First-principles data

At the ωB97X-D3(BJ) level, gaseous La(NEtMe)2(OH)⁺ (doublet, cation of: bis(ethylmethylamido)(hydroxo)lanthanum) shows a La Hirshfeld charge of 0.94 e, a least positive Hirshfeld charge on one ethylmethylamido ligand of -0.06 e, a most positive Hirshfeld charge on one ethylmethylamido ligand of 0.40 e, a Hirshfeld charge of the hydroxo ligand of -0.29 e, a Hirshfeld atomic spin population of lanthanum of 0.03 and a lowest Hirshfeld spin population on one ethylmethylamido ligand of 0.00.